Simulation summary

With HISS, we obtain for VTa5Se4 in No. 65 a theoretical bandgap of 0.00 eV.
Calculations on ScBi2SbS6 in P1 (-2.4% uniaxial strain along [001]) with DD-RSH-CAM yield a theoretical bandgap of 2.33 eV.
With LAK, we obtain for CsBe4P2As in P4/mmm a theoretical bandgap of 1.07 eV.
With HSE, we obtain for MgZn4Se3Te2 in Cm (+1% biaxial strain in the (001) plane) a theoretical bandgap of 2.20 eV.
Calculations on BiLaRbKSe4 in No. 10 with r2SCAN50 yield a theoretical bandgap of 4.36 eV.
Calculations on Mo2Zr2CN3 in No. 65 (at the lattice parameters of Zr2Nb2CN3) with MS-B86bl yield a theoretical bandgap of 0.00 eV.
Calculations on dolomite-type MgSrC2O6 ((0001) plane strained biaxially by +2%) with HISS+SOC yield a theoretical bandgap of 8.10 eV.
Calculations on SnSc2CaO6 in No. 146 with HSE yield a theoretical bandgap of 5.34 eV.
Calculations on WLiNa2O3F3 in No. 146 with HSE yield a theoretical bandgap of 6.16 eV.
Calculations on LuCsO2 in No. 194 (at the lattice parameters of RbLuO2) with HSE yield a theoretical bandgap of 4.05 eV.
Calculations on SnGeAs2Se2 in No. 52 with GGA-PBEsol yield a theoretical bandgap of 1.28 eV.
With DFT-LDA, we obtain for HfSeH2 in No. 160 (at the lattice parameters of HfSH2) (remark: doubtful: the gap is so narrow that the bands may be crossed or inverted) a theoretical bandgap of 0.10 eV.
Calculations on O in Cmcm with r2SCAN+D3(BJ) yield a theoretical bandgap of 1.23 eV.
With HSE, we obtain for In2MgSeS3 in No. 1 a theoretical bandgap of 2.75 eV.
Calculations on LiVTe2 in P63/mmc (-1% biaxial strain in the (0001) plane) with HSE yield a theoretical bandgap of 0.72 eV.
With CAM-B3LYP, we obtain for RbLi2Sb in Amm2 a theoretical bandgap of 3.44 eV.
With GGA-PBEsol, we obtain for Ti2MoVN4 in P3m1 (on the lattice of Cr2MoVN4) a theoretical bandgap of 0.00 eV.
With PBEsol+DMFT, we obtain for TiSn2Te6 in No. 12 a theoretical bandgap of 0.00 eV.
Calculations on Al4Ni5Ti in No. 123 (at the lattice parameters of ScNi5Al4) with HISS+SOC yield a theoretical bandgap of 0.00 eV.
With HSE, we obtain for Rb4H4TeS3 in No. 8 a theoretical bandgap of 2.15 eV.
With WC, we obtain for PdLaMgSi2 in No. 22 a theoretical bandgap of 0.00 eV.
Calculations on Cs2NaLuF6 in Fm-3m with HSE yield a theoretical bandgap of 9.03 eV.
With HSE, we obtain for Nb4C2SnS in P-6m2 a theoretical bandgap of 0.00 eV.
Calculations on Zr3N4 in R-3m with HSE yield a theoretical bandgap of 1.91 eV. Experimentally, Zr3N4 (cubic Th3P4 type, I-43d) has a band gap of 1.6 eV (direct; spectroscopy combined with theory, soft X-ray spectroscopy).